[harmonic transition-state theory on rev-vdW-DF2] *Al(CH3)3 + *RhCl3 → *Al(CH3)3Cl + *RhCl2 on the mixed Al/Rh-terminated RhAl(110) surface (remark: this method missed its lab check on barriers; a pose with a barely broken bond is lower; close to its periodic image, so may depend on the cell's size; further bonds break past the saddle): common logarithm of the rate constant of the back reaction in s⁻¹ per site, at 300 °C and unit coverages = 6.7
[harmonic transition-state theory on rev-vdW-DF2] cyclo[CH(SiI)CHCHCHCH]* -> (Cp)* + SiI* on Si-terminated NbSi2(10-12) (remark: this method missed its lab check on barriers; a pose with a barely broken bond is lower; the barrier may be too low, as DFT didn't follow the whole path): common logarithm of the rate constant of the back reaction in s⁻¹ per site, at 300 °C and unit coverages = 5.8
[harmonic transition-state theory on rev-vdW-DF2] transfer of one hydrogen atom from adsorbed CHOH to the Mo/N-terminated β-Mo2N(001) surface to leave adsorbed COH (remark: this method missed its lab check on barriers; only an estimate, as no saddle converged): common logarithm of the rate constant of the back reaction in s⁻¹ per site, at 300 °C and unit coverages = 5.2
[harmonic transition-state theory on r²SCAN+rVV10//rev-vdW-DF2] surface reaction Si2H6(ads) → 2 SiH3(ads) on Mo(110) with N(CH3)2 preadsorbed at a coverage of 2.7 nm⁻², supercell area of 1.12 nm² (remark: the same calculation in rev-vdW-DF2 missed its lab check on clean surfaces' barriers; only an estimate, as no saddle converged; may be too fast, as any rise to the separated fragments isn't counted; a reactant or product has no intact minimum): common logarithm of the rate constant of the back reaction in s⁻¹ per site, at 300 °C and unit coverages = -29.7
[harmonic transition-state theory on r²SCAN+rVV10//rev-vdW-DF2] reaction Ru(Me-amd)(CO)* → Ru(CO)* + Me-amd* on Al-terminated RuAl(100), Me-amd: N,N'-dimethylacetamidinate (remark: the same calculation in rev-vdW-DF2 missed its lab check on barriers; a lower minimum than the products' lies just after the saddle): common logarithm of the rate constant of the back reaction in s⁻¹ per site, at 300 °C and unit coverages = 6.6
[harmonic transition-state theory on rev-vdW-DF2] the reaction Ti(CH3CH(CH3)O)(NH3)* → Ti(NH3)* + CH3CH(CH3)O* on N/Ti-terminated TiN(100) (remark: this method missed its lab check on barriers; a lower minimum than the products' lies just after the saddle): common logarithm of the rate constant of the back reaction in s⁻¹ per site, at 300 °C and unit coverages = 13.1
[harmonic transition-state theory on optB88-vdW//rev-vdW-DF2] elementary step CH3C(CH)OH* + * → CH3C(C)OH* + H* on Ir(111) (remark: the same calculation in rev-vdW-DF2 missed its lab check on barriers): common logarithm of the rate constant of the back reaction in s⁻¹ per site, at 300 °C and unit coverages = 6.0
[harmonic transition-state theory on rev-vdW-DF2] reaction Al(acac)I2* → Al(acac)I* + I* on Al-terminated θ-CuAl2(001), acac: acetylacetonate (remark: this method missed its lab check on barriers; the surface itself rearranges): common logarithm of the rate constant of the back reaction in s⁻¹ per site, at 300 °C and unit coverages = 10.1
[harmonic transition-state theory on r²SCAN+rVV10//rev-vdW-DF2] reaction SiCH3* + H* → CH4* + Si* on Si-terminated tetragonal MoSi2(112) precovered with 14.5 O per nm², supercell area of 1.24 nm² (remark: the same calculation in rev-vdW-DF2 missed its lab check on clean surfaces' barriers; the surface itself rearranges; the layer rearranges into a higher form than its reference, and a lower one may exist; the layer has a lower arrangement that the search missed; may include a further rebuilding of the surface; the products may have a lower form, or attract): common logarithm of the rate constant of the back reaction in s⁻¹ per site, at 300 °C and unit coverages = 8.8
[harmonic transition-state theory on r²SCAN+rVV10//rev-vdW-DF2] SiH2SiH2* → 2 SiH2* on the Si-terminated IrSi(011) surface (b < a < c) (remark: the same calculation in rev-vdW-DF2 missed its lab check on barriers): common logarithm of the rate constant of the back reaction in s⁻¹ per site, at 300 °C and unit coverages = -0.2
[harmonic transition-state theory on RPBE//rev-vdW-DF2] Al(C2H5)3Br(ads) + TiBr3(ads) → Al(C2H5)2Br(ads) + Ti(C2H5)Br3(ads) on Al-terminated γ-TiAl(110): common logarithm of the rate constant of the back reaction in s⁻¹ per site, at 300 °C and unit coverages = 5.0
[harmonic transition-state theory on optB88-vdW//rev-vdW-DF2] COH* dissociation to OH* + C* over the Si-terminated C54-TiSi2(111) slab (remark: the same calculation in rev-vdW-DF2 missed its lab check on barriers; the surface itself rearranges): common logarithm of the rate constant of the back reaction in s⁻¹ per site, at 300 °C and unit coverages = -3.2
[harmonic transition-state theory on rev-vdW-DF2] I atom transfer from adsorbed SiCl3I to the Si-terminated Mo3Si(110) surface, leaving SiCl3* (remark: this method missed its lab check on barriers; DFT didn't follow the whole path): common logarithm of the rate constant of the back reaction in s⁻¹ per site, at 300 °C and unit coverages = -1.0, log10 of the reaction probability per gas-surface collision at 300 °C = -0.1
[harmonic transition-state theory on RPBE//rev-vdW-DF2] the reaction Ti(C2H4)Br3* → TiBr3* + C2H4* on Al-terminated Al3Ti(110) (remark: the program warned about an electronic state): common logarithm of the rate constant of the back reaction in s⁻¹ per site, at 300 °C and unit coverages = 11.4
[harmonic transition-state theory on rev-vdW-DF2] reaction RhH(PF3)2* + H* → Rh(PF3)2* + H2* on the Rh(111) surface (remark: this method missed its lab check on barriers; the barrier may be far too high, as the path may not begin at the reactant's lowest pose; no saddle was found on the path): common logarithm of the rate constant of the back reaction in s⁻¹ per site, at 300 °C and unit coverages = 12.3
[harmonic transition-state theory on optB88-vdW//rev-vdW-DF2] adsorbate reaction HI* + O* ⟶ OH* + I* on the (111) surface of copper (remark: the same calculation in rev-vdW-DF2 missed its lab check on barriers; probably too high; no saddle, as the path falls straight to the products): common logarithm of the rate constant of the back reaction in s⁻¹ per site, at 300 °C and unit coverages = -3.6